Computed values

Within DFT-PBEsol, Cr3Al (space group Pm-3n, No. 223) is found to have a frequency of the lowest Γ-point optical mode (negative values denote imaginary frequencies) of 173.8 cm⁻¹.
Within DFT-PBEsol, Na2ZnSnSTe3 (space group Cm, No. 8) (in the Ag2ZnSnSTe3 lattice) is found to have a frequency of the lowest Γ-point optical mode (negative values denote imaginary frequencies) of 11.49 cm⁻¹.
Within DFT-r2SCAN, Mg4SSe2Te (space group C2/m) is found to have a frequency of the lowest Γ-point optical mode (negative values denote imaginary frequencies) of 85.28 cm⁻¹.
NiAs-type ScTe (space group P63/mmc, No. 194) (ε_biax = -1% in the (11-20) plane) was studied in MACE-MPA-0 (machine-learned potential), where its frequency of the lowest Γ-point optical mode (negative values denote imaginary frequencies) equals 113.6 cm⁻¹.
RbMg4Sb3 (space group R-3m, No. 166) was studied in DFT-r2SCAN, where its frequency of the lowest Γ-point optical mode (negative values denote imaginary frequencies) equals 48.66 cm⁻¹, its directionally averaged lattice thermal conductivity κ_L at 300 K equals 2.381 W/m-K, its phonon thermal conductivity κ_ph in the plane normal to c at 300 K equals 2.748 W/m-K, its c-axis component of the lattice thermal conductivity tensor at 300 K equals 1.646 W/m-K and its isotopically pure lattice thermal conductivity κ_pure at 300 K, averaged over x, y and z equals 2.401 W/m-K.
Y2C electride was studied in DFT-HSE06, where its frequency of the lowest Γ-point optical mode (negative values denote imaginary frequencies) equals 127.8 cm⁻¹.
Ag2PtF6 (space group R-3, No. 148) (+1.5% shear deformation between [1-100] and [0001]) was studied in DFT-PBEsol, where its frequency of the lowest Γ-point optical mode (negative values denote imaginary frequencies) equals 32.31 cm⁻¹, its relative permittivity ε_r (electronic contribution, averaged over directions) equals 3.362 and its static refractive index n(0) averaged over directions equals 1.834.
Within DFT-r2SCAN, WRu3 (space group P63/mmc, No. 194) (in the TaRu3 lattice) is found to have a frequency of the lowest Γ-point optical mode (negative values denote imaginary frequencies) of 77.70 cm⁻¹.
Within SevenNet-0 (machine-learned potential), Pb2SnSe2Te (space group P-3m1) (+4.5% biaxial strain in the (10-10) plane, other dimensions held) is found to have a frequency of the lowest Γ-point optical mode (negative values denote imaginary frequencies) of -64.95 cm⁻¹.
B5PAsSb3 (space group R3m, No. 160) (ε_biax = -1.5% in the (10-10) plane) was studied in CHGNet 0.3.0 (machine-learned potential), where its frequency of the lowest Γ-point optical mode (negative values denote imaginary frequencies) equals 44.38 cm⁻¹.
ScTiRe4 (space group F-43m, No. 216) was studied in PET-OMat-S (machine-learned potential), where its frequency of the lowest Γ-point optical mode (negative values denote imaginary frequencies) equals 107.3 cm⁻¹.
Within DFT-r2SCAN, MnPd2In (space group Fm-3m, No. 225) (ε_biax = +0.75% in the (001) plane) is found to have a frequency of the lowest Γ-point optical mode (negative values denote imaginary frequencies) of 109.8 cm⁻¹.